| Formula | Symmetry | System | Method | Remark | Result |
|---|---|---|---|---|---|
| amorphous Ga-Zn mixed oxide with a molar Ga-to-Zn ratio of 1:2 | - | O atom (bonded to 1 Ga and 2 Zn; 2.96 Å from the defect) at an O vacancy (charge 0; the missing O was bonded to 1 Ga and 3 Zn; nearest metals Zn at 1.7 Å, Zn at 1.8 Å, Zn at 1.9 Å, Ga at 3.0 Å and Zn at 3.2 Å) | r2SCAN | not checked against measurements; a learned potential made the glass; includes a lasting rearrangement of the glass; with the core hole its sign may differ | initial-state O 1s core-level shift (CLS) from the mean O binding energy in the defect-free film -0.53 eV; initial-state ΔBE(O 1s) vs. the same atom without the defect -0.12 eV |
| rhombohedral barium titanium oxide | R3m | Mo in an interstitial position | HSE06 | a lower state may be missing; the guest may have taken a host atom's site; a further charge may be stable; this method missed its lab check | maximum stable charge state 6 e |
| amorphous In-Ga mixed oxide with a molar In-to-Ga ratio of 2:1 | - | O atom (bonded to 2 In and 1 Ga; to 3 In and 1 Ga without the defect; 3.94 Å from the defect) at interstitial H (charge -1; as a hydroxyl; nearest metals Ga at 2.5 Å, In at 2.7 Å, In at 2.8 Å, In at 3.0 Å and In at 3.1 Å) | r2SCAN | such values missed their lab check; a learned potential made the glass; it may ionize in a larger cell; metals trap two of the electrons, and in HSE06 such forms are almost never as stable as charge +1; includes a lasting rearrangement of the glass | ¹⁷O C_Q 5.05 MHz; asymmetry parameter of the nuclear quadrupole interaction 0.24 |
| non-crystalline GeS2 | - | one N2 molecule, at the minimum-energy site of one simulation cell, centre 3.03 Å from the closest atom of the guest-free glass, closest contact N···S = 3.17 Å | PBE0-D3(BJ) on r2SCAN+rVV10 geometries | not checked against measurements; a learned potential made the glass | binding energy of the dissolved species in the host (free gas as zero, negative if bound) -0.14 eV |
| a free-standing (001) film of 6 cation layers cut from monoclinic (P21/c) HfO2 | - | 2×1 cell, bare, doped with 2 Dy for Hf and 1 O vacancy per 53 Å² cell, dopants in the outermost cation layer | r2SCAN+rVV10 | not checked against measurements; the k-mesh can miss a band edge; 4f levels left out | ionization potential (IP) at the face nearest the dopants 6.69 eV; ionization potential on the side away from the dopants 7.33 eV; EA (surface nearest the dopants) 2.67 eV; E_EA at the face opposite the dopant side 3.32 eV; calculated band gap (counting any surface states) 4.02 eV |
| bare NiAl(110) | - | ordered monolayer of the alkyne C14H26 (R-C≡CH → RCC* + ½ H2, R = dodecyl), 4.33 molecules per nm², 1 per cell | optB88-vdW on rev-vdW-DF2 geometries | not checked against measurements; noisy by about 0.05 eV | work function of the surface without the monolayer 4.92 eV |
| a-InGaZnO (In:Ga:Zn = 5:1:6) | - | O atom (bonded to 1 In, 1 Ga and 1 Zn; to 2 In, 1 Ga and 1 Zn without the defect; 3.28 Å from the defect) at an O vacancy with one H 3.3 Å away (charge -1; as H on metal; the missing O was bonded to 2 In and 2 Zn; the metals nearest to the vacant site are In at 1.6 Å, Zn at 1.8 Å, Zn at 2.0 Å, Zn at 2.3 Å and Zn at 3.6 Å) | LAK on r2SCAN geometries | such values missed their lab check; a learned potential made the glass; it may ionize in a larger cell; metals trap two of the electrons, and in HSE06 such forms are almost never as stable as charge +1 | ¹⁷O C_Q 3.94 MHz |
| h-BN-like ZnS with 16.7% Cd substitution on the cation sublattice, layers constrained to be planar | - | 0 GPa, Zn40Cd8S48 quasirandom supercell, single configuration | r2SCAN+rVV10 | - | volume per cation 40.47 Å3; axial ratio 1.453 |
| polar orthorhombic (Pca21) HfO2 with Sc on 6.25% of the cation sites and V on 6.25% of the cation sites | - | stress-free, one quasi-random Hf28Sc2V2O64 cell | r2SCAN+rVV10 | - | average clamped static dielectric constant 30.1; κ along the long axis a (static, fixed strain) 28.9; ε_22(0), electronic plus ionic, at fixed strain 29.0; static dielectric constant along the polar c axis at fixed strain 32.4 |
| N on O's site with added H near the interface of amorphous Al2O3 on β-Ga2O3(-201) | - | 5.9 Å deep, β-Ga2O3 side of interface 1 | HSE06 | one site in one model; its depth differs with its charge | total spin moment in charge state +1 1 μ_B; largest Hirshfeld atomic magnetic moment, on N, in charge state +1 0.71 μ_B |
| Cr segregant at the N-terminated Cu(111)/WC-type TaN(0001) coincidence interface | - | solute coverage 1 atom per 0.66 nm², 4:3 coincidence cell, 30° rotation, TaN strained -0.6% and -0.6% | r2SCAN | this method missed its lab check; an idealized interface, with no sites tried inside the TaN; the two sides sheared, so it depends on the coverage; the fracture surfaces are metastable | Rice-Wang strengthening energy per solute atom (positive = strengthening, negative = embrittling), solute remaining on the TaN surface -0.91 eV; change in work of separation per unit area, solute on the TaN fracture surface -0.22 J/m2 |
| Ru(0001) covered by a quarter monolayer of hcp-hollow O in a (2×2) structure | - | band of the bend of CH bonded to two C and Ru (mixed with the skeletal bend at CH bonded to two C and Ru; the 7th highest in wavenumber of 7 such; 10 modes per cell) at the reacting site after the step RuCp2 → Ru(C5H5)* + C5H5*, cell area 1.0 nm² | r2SCAN+rVV10 | such values missed their lab check in r2SCAN+rVV10; the product may have lower forms | minimum harmonic wavenumber among the band's modes 747 1/cm; harmonic vibrational frequency of the band's highest mode 836 1/cm |
| HfO2/SiO2 on Si0.5Ge0.5(001) strained to Si | - | interstitial H (charge -1; 7.2 Å into the Si0.5Ge0.5 from the Si0.5Ge0.5/SiO2 interface at the channel's upper face; nearest its centre are H at 0.0 Å, Si at 1.6 Å and Si at 2.3 Å) in a stack | PBEsol on HSE06 geometries | atoms' shifts narrowly missed their lab check; one small model of the interface; the alloy is an ordered stand-in | defect-induced initial-state Ge 2p core-level shift for one atom 4.5 Å from the defect center -0.17 eV; defect-induced Si 2p core-level binding energy shift (initial-state approximation, single atom at 4.5 Å from the defect centre, lower-valued of 2 groups there) -0.24 eV; defect-induced Si 2p XPS binding energy shift in the initial-state approximation for the one atom of the higher-valued of 2 types located 4.5 Å from the center of the defect -0.18 eV |
| Ni impurity at the fcc Rh Σ9 (114)[1-10] symmetric tilt GB | - | substitutional at Rh site, 3.26 solute atoms/nm² | PBEsol | the functionals differ on the solute's moment | μ(Ni solute) 0.06 μ_B |
| fluorinated monoclinic HfO2(-111), with 18.3 F per nm² | - | reaction Hf(C2H5)2* + F* + C2H6(g) → Hf(C2H5)3* + HF(g) at a top Hf atom (originally bonded to 6 F; already out on the surface, 6.3 Å from its lattice site), in a rebuilt form of the surface, 1.31 nm² cell | rev-vdW-DF2//r2SCAN+rVV10 | not checked against measurements; the surface has many rebuilt forms, and lower ones may exist; the surface is metastable, as it has a lower form | reaction energy of the ligand uptake step 2.56 eV |
| gas-phase ligand metathesis Hf(N(CH3)2)4 + Si2H6 → HfH(N(CH3)2)3 + CH3N(CH3)SiH2SiH3 | - | - | transition-state theory with Eckart tunneling on r2SCAN-D4//ωB97X-D3(BJ) | not checked against measurements | common logarithm of the high-pressure limiting rate coefficient in cm³ molecule⁻¹ s⁻¹ at 100 °C -19.2; common logarithm of the high-pressure limiting rate coefficient in cm³ molecule⁻¹ s⁻¹ at 200 °C -18.5; common logarithm of the high-pressure limiting rate coefficient in cm³ molecule⁻¹ s⁻¹ at 300 °C -18.0; common logarithm of the high-pressure limiting rate coefficient in cm³ molecule⁻¹ s⁻¹ at 400 °C -17.6 |
| gaseous MoO2Me | - | name: methyldioxomolybdenum | G0W0@ωB97X-D3(BJ)//ωB97X-D3(BJ) | not checked against measurements | binding energy of occupied level 7 counted down from the HOMO, degenerate levels counted once 13.4 eV; binding energy of occupied level 8 counted down from the HOMO, degenerate levels counted once 13.9 eV; binding energy of occupied level 9 counted down from the HOMO, degenerate levels counted once 14.4 eV; binding energy of occupied level 10 counted down from the HOMO, degenerate levels counted once 14.8 eV; binding energy of occupied level 11 counted down from the HOMO, degenerate levels counted once 15.0 eV; binding energy of occupied level 12 counted down from the HOMO, degenerate levels counted once 22.6 eV |
| amorphous Ga-Zn mixed oxide with a molar Ga-to-Zn ratio of 2:1 | - | O atom (bonded to 3 Ga; 2.65 Å from the defect) at an O vacancy holding two H (charge +2; as one H on metal and a hydroxyl; the missing O was bonded to 2 Ga and 1 Zn; nearest metals Zn at 1.7 Å, Ga at 1.8 Å, Ga at 3.1 Å, Ga at 3.3 Å and Ga at 3.3 Å) | r2SCAN | not checked against measurements; a learned potential made the glass; includes a lasting rearrangement of the glass; without the cell's charged background, about 0.2 eV higher per unit of positive charge; with the core hole its sign may differ | initial-state O 1s core-level shift (CLS) from the mean O binding energy in the defect-free film 0.36 eV; initial-state ΔBE(O 1s) vs. the same atom without the defect 0.01 eV |
| aqueous [Hf(C6H4O2)(H2O)6]²⁺ | - | dodecahedral, singlet, ligand bound by 2 phenolic O; ligand, in any protonation state: catecholate | ωB97M-V/SMD//B3LYP-D4 with 12 explicit outer waters | - | total IAO charge on the outer water molecules 0.59 e |
| AlN (aluminium nitride) | - | Sc-H pair (Sc_Al–H_i), spin state with total moment 0 μB for defect charge +1 and 1 μB for defect charge 0, metastable form of the defect at charge +1 | DD-r2SCAN | one charge is never the lowest (negative U); such values missed their lab check | vertical transition energy for radiative electron capture, initial charge state +1 0.80 eV; E_opt (vertical), electron photoionization to the conduction band from charge 0 6.10 eV; vertical emission energy for radiative hole capture at charge state 0 0.54 eV; vertical absorption energy for exciting a valence band electron to the defect at charge +1 5.84 eV |
| fluorinated wz-ZnO(10-10), 11.9 F nm⁻² | - | ligand transfer F* + CH3COCl → Cl* + CH3COF, which hands Cl to a top Zn atom (originally bonded to 4 F and 1 O), 1.34 nm² surface cell | transition-state theory on r2SCAN+rVV10 | this method missed its lab check on barriers; a higher saddle may lie on the way; other bonds change too; the barrier may be largely the molecule's release from another site; the surface is metastable, as it has a lower form | log10 of the first-order rate constant in s⁻¹ for reaction of the adsorbed reactant at 150 °C 9.8; log10 of the first-order rate constant in s⁻¹ for reaction of the adsorbed reactant at 250 °C 10.3; log10 of the first-order rate constant in s⁻¹ for reaction of the adsorbed reactant at 350 °C 10.6 |
| the reaction Ir(hfac)(CO)2(g) + 9/7 (CH3)3CNH2(g) → Ir(s) + 24/7 C2H2(g) + 9/7 HCN(g) + 4 CO(g) + 1/2 H2(g) + 6 HF(g) | - | hfac: hexafluoroacetylacetonate | r2SCAN+rVV10//rev-vdW-DF2 | this method missed its lab check, putting depositions too far uphill | reaction energy from total electronic energies 14.44 eV; ΔG at 200 °C with each gas at 1 bar 3.75 eV; ΔG at 300 °C with each gas at 1 bar 1.77 eV; ΔG at 400 °C with each gas at 1 bar -0.22 eV |
| ZrSiO4 | I41/amd | Ir on Si's site | r2SCAN | the spin is unsure | no. of unpaired e⁻ (charge +3) 2; no. of unpaired e⁻ (charge +2) 1; no. of unpaired e⁻ (charge +1) 0.0; no. of unpaired e⁻ (charge 0) 1; no. of unpaired e⁻ (charge -2) 1; no. of unpaired e⁻ (charge -4) 1 |
| amorphous In-Ga mixed oxide with a molar In-to-Ga ratio of 1:2 | - | Ga atom (neighbours O at 1.87, 1.88, 1.91 and 1.98 Å; H at 1.80 Å; nearest metal In at 3.05 Å; 1.8 Å from the defect) at interstitial H (charge -1; as H on metal; nearest metals Ga at 1.8 Å, In at 2.1 Å, In at 2.4 Å, In at 3.3 Å and Ga at 3.5 Å) | r2SCAN ΔSCF | not checked against measurements; a learned potential made the glass; usually not the lowest form at this charge; includes a lasting rearrangement of the glass; without the cell's charged background, about 0.2 eV higher per unit of positive charge | ΔE_B(Ga 2p) with respect to the pristine-film Ga average -0.44 eV |
| a-Al2O3 with F coverage of 7.2 nm⁻² | - | surface Al atom (bonded to 2 F and 2 O, and to F of the adsorbate; 1.0 Å below the adsorbate-free surface's top heavy atom) beside reacted F2 (split into 2 × F (on Al)), adsorption density 0.90 nm⁻² | HSE06 ΔSCF on r2SCAN+rVV10 geometries | its lab check passed, but had no case like this; one small patch, and a learned potential made the glass; the surface is metastable, as it has a lower form; its calibration, in a metal, may not carry over; other products may be lower | BE(Al 2p3/2) relative to E_vac of the surface prior to adsorption (single-line experimental calibration) 81.57 eV |
| wurtzite-structure ZnS | - | stress-free, lowest unconstrained path found for polarization reversal in 48 formula units | r2SCAN+rVV10 | - | volume per cation site at the transition state 39.69 Å3; lattice parameter ratio c/a of the transition-state structure 1.642; calculated band gap (at the transition state) 2.79 eV |
| SiMe3(NMe2) adsorbed on bare GaP(110) | - | coverage 0.80 × 10¹⁴ cm⁻², molecular state | r2SCAN+rVV10 | - | total Bader charge summed over the adsorbate atoms, net of nuclear charge 0.09 e; vacuum level shift upon adsorption -1.12 eV |
| gaseous WO2(NEt2)2⁻ | - | doublet, anion of: bis(diethylamido)dioxotungsten | ωB97X-D3(BJ) | - | lowest Hirshfeld spin population on one diethylamido ligand 0.09; highest Hirshfeld spin population on one diethylamido ligand 0.11 |
| a-HfO2/a-InGa3Zn2O8 stack | - | O atom (bonded to 1 Al at 1.94 Å, 1 Ga at 2.10 Å and 2 Hf at 2.27 to 2.28 Å; bonded to the added Al; 0.9 Å into the amorphous InGa3Zn2O8 from the interface) at Al on Ga's site with added H (charge +1; 1.4 Å into the amorphous InGa3Zn2O8 from the interface) in a stack | r2SCAN ΔSCF on HSE06 geometries | atoms' shifts narrowly missed their lab check; one small model of the interface | O 1s core-level shift (CLS) referenced to the same atom in the defect-free cell 0.25 eV |
| bare GaAs(110) | - | Ru atom (bonded to 4 O, and to As of the surface) of intact adsorbed RuO4, coverage 0.74 per nm² | PBEsol ΔSCF on r2SCAN+rVV10 geometries | its lab check passed, but had no case like this; partly dissociated, with a bond stretched by over 18%; its calibration, in a metal, may not carry over; a bond of the surface opens; less sure, as electrons probably drifted into a level that the hole pulls down; functionals disagree widely; less sure for a transition metal in a compound | BE(Ru 3d5/2) relative to E_vac of the surface prior to adsorption (single-line experimental calibration) 287.80 eV |
| MgZnO2 (Pmc21) with F on 3.12% of the O sites (1.3×10²¹ cm⁻³) | - | ordered alloy, periodic array of neutral dopants, site beside 2 Mg and 2 Zn, at the undoped r2SCAN lattice, site symmetry m, no spin-orbit coupling | HSE06 on r2SCAN geometries | not checked against measurements; another form is close in energy, and other methods may prefer it | Fermi level relative to the conduction band minimum 1.110 eV |
| bilayer of WSSe (S-W-Se from the bottom) on WSSe (Se-W-S from the bottom) with its upper layer shifted 1/6 of the cell's long diagonal from AbA AbA stacking | - | at +4% biaxial strain, sites lettered from the bottom, anions in capitals, AbA BcB is at 1/3 | r2SCAN+rVV10 | not checked against measurements | ΔE_tot w.r.t. AbA BcB stacking 52.55 meV per unit cell; distance from the top atomic plane of the lower layer to the bottom atomic plane of the upper layer 3.436 angstrom; electrostatic potential offset between vacuum plateaus (top minus bottom) -11.7 mV |